First-principles data

rhombohedral PbHgSe2 [R3m, rhombohedral] by GW (G0W0 from PBE) → computed E_gap 0.91 eV